When a (100)-oriented surface of RuIr5 (space group Cmmm) (3.8 Å film) is calculated with rMS-RPBEl, the DOS within ~0.2 eV of E_F is 1.858 states/eV per atom.
We ran PBEsol on the (010) surface of PtSn2 (space group P21/c) (6.6 Å film) and found that its DOS within ~0.2 eV of E_F is 0.486 states/eV per atom.
When a film, in (100) orientation, of IrNi3B2 (about 11 Å thick ({111} on the underlying cubic axes)) is calculated with LDA, the DOS within ~0.2 eV of E_F is 0.549 states/eV per atom.
When a (110)-oriented surface of ZrGe (space group Pnma) (3.4 Å film) is calculated with HISS+SOC, the DOS within ~0.2 eV of E_F is 0.476 states/eV per atom.
We ran PBEsol on a (100)-oriented surface of CaNi3Sb2 (space group C2/m) (21.3 Å film) and found that its DOS within ~0.2 eV of E_F is 0.692 states/eV per atom.
When the (311) surface of La3Sb (space group Pm-3m) (8.9 Å film) is calculated with r2SCAN, the DOS within ~0.2 eV of E_F is 1.211 states/eV per atom.
We ran AM05 on a (110)-oriented surface of Zr5Rh4Cu (space group P4/mmm) (9.3 Å film) and found that its DOS within ~0.2 eV of E_F is 0.844 states/eV per atom.
When a (010)-oriented surface of Sr2PbO4-type Mn2GeO4 (13.9 Å film) is calculated with LDA (remark: not the ground state), the DOS within ~0.2 eV of E_F is 0.251 states/eV per atom, the spin polarization ratio near the Fermi energy is 47.48 % and the highest spin magnetic moment among all atomic sites is 4.335 μB.
We ran HSE06 on a (10-10)-oriented surface of Ti3MoAl2 (space group P-3m1) (7.7 Å film) and found that its DOS within ~0.2 eV of E_F is 0.549 states/eV per atom.
When a (10-11)-oriented surface of W7Cr6 (space group R-3m) (8.2 Å film) is calculated with r2SCAN, the DOS within ~0.2 eV of E_F is 0.983 states/eV per atom.
We ran r2SCAN on a (100)-oriented surface of Y5PtSe4 (space group I4/mmm) (6.0 Å film) (remark: doubtful) and found that its DOS within ~0.2 eV of E_F is 0.653 states/eV per atom.
We ran r2SCAN on Mn2B (space group I4/mcm) and found that its DOS within ~0.2 eV of E_F is 0.790 states/eV per atom.
When a (001)-oriented surface of Al (space group P4132) (8.7 Å film) is calculated with r²SCAN+D4, the DOS within ~0.2 eV of E_F is 0.363 states/eV per atom.
We ran HSE06 on a (001)-oriented surface of TaNbC2 (space group I41/amd) (8.9 Å film) and found that its DOS within ~0.2 eV of E_F is 0.255 states/eV per atom.
When a (101)-oriented surface of Hf5Fe4Pd (space group P4/mmm) (6.0 Å film) is calculated with PBEsol, the DOS within ~0.2 eV of E_F is 0.927 states/eV per atom.
We ran PBEsol on a (110)-oriented surface of Ru2NiAl2 (space group I4mm) (4.2 Å film) and found that its DOS within ~0.2 eV of E_F is 1.108 states/eV per atom.